With GGA-PBEsol, we obtain for a neutral vacant oxygen site (VO) (site 1 of 2) in rhombohedral CaO$_{8}$Ti$_{4}$ (R$\bar{3}$m) (26-atom supercell) a density of states within about 0.4 eV of the Fermi level of 0.617 states/eV per atom.
With PET-OMat-S (machine-learned potential), we obtain for a (110) slab of tetragonal AuGa$_{2}$Sc$_{3}$ (P4/mmm) (d$_{slab}$ = 4.8 Å) a surface energy of 1.1 J/m².
Calculations on triclinic Ge$_{3}$SSn$_{3}$Te$_{5}$ (P1) with HSE06 yield a computed widest gap near the Fermi level of 0.380 eV and a computed gap between filled and empty levels of 0.380 eV.
Calculations on a (010) slab of orthorhombic Cu$_{5}$MgSc$_{6}$ (Cmmm) (d$_{slab}$ = 20.8 Å) with HSE06 (remark: doubtful: it includes the strain energy of another functional's geometry) yield a surface energy of 1.3 J/m².
With r²SCAN, we obtain for zirconium carbosulfide MAX phase (P6$_{3}$/mmc) (remark: doubtful: the average over energy may be far from the value at the Fermi level itself, and can even change the other way) a density of states within about 0.4 eV of the Fermi level of 0.229 states/eV per atom.
Calculations on a copper-for-nickel substitution (CuNi) in tetragonal MgNiSi (P4/nmm) (on 1 of 8 sublattice sites) with r²SCAN yield a density of states within about 0.4 eV of the Fermi level of 0.464 states/eV per atom.
Calculations on a neutral hydrogen interstitial defect ($\mathrm{H_{i}}$) in monoclinic As$_{5}$In$_{6}$N (Cm) (36-atom supercell) with r²SCAN yield a largest shift of a host atom of 0.621 Å.
Calculations on the (100) surface of InAl2NP2 (I-4m2) (7.5 Å film) with TASK yield an ionization potential of 4.9 eV.
Calculations on an aluminum-for-gallium substitution (AlGa) in tetragonal GaO$_{4}$Zn$_{3}$ (I$\bar{4}$2m) (on 1 of 4 sublattice sites) with r²SCAN yield a density of states within about 0.4 eV of the Fermi level of 0.100 states/eV per atom.
Calculations on a 2D sheet of monoclinic BiInS (C2/m) (thickness of 3 layers) with rVV10 yield an electron affinity of 4.4 eV.
Calculations on the (010) surface of Pd5Au (C2/m) (4.1 Å film) with EAM (force field) yield a surface energy of 1.7 J/m².
Calculations on tetragonal Ag$_{2}$Cl$_{3}$Li (I4/mmm) with GGA-PBEsol yield a shear modulus (Hill average) of 8.07 GPa, a Young's modulus (Hill average) of 22.97 GPa, an elastic constant C11 of 64.92 GPa, an elastic constant C12 of 47.82 GPa, an elastic constant C13 of 37.22 GPa and an elastic constant C33 of 69.32 GPa.
With r²SCAN, we obtain for tetragonal InNi$_{6}$Ta (P4/mmm) (remark: doubtful: the average over energy may be far from the value at the Fermi level itself, and can even change the other way) a density of states within about 0.4 eV of the Fermi level of 0.440 states/eV per atom.
Calculations on a rhodium-for-cobalt substitution (RhCo) (next to 12 Co) in cubic AlCo$_{7}$ (Fm$\bar{3}$m) (on 1 of 28 sublattice sites) with PBEsol+DMFT yield a largest lasting moment of a d shell in the paramagnet of 0.705 μB and a largest instantaneous moment of a d shell of 1.617 μB.
With LDA, we obtain for As substituting for Sn (next to 2 Ge, 1 Si and 1 Sn) in Sn3Ge3Si2 (Pm) (1 in 12) (remark: doubtful: it includes the strain energy of another functional's geometry) a substitution energy of 0.2 eV.
Calculations on a (11$\bar{2}$0) slab of trigonal Cd$_{2}$P$_{2}$Ra (P$\bar{3}$m1) (d$_{slab}$ = 8.8 Å) with N12-SX yield an electron affinity of 2.6 eV.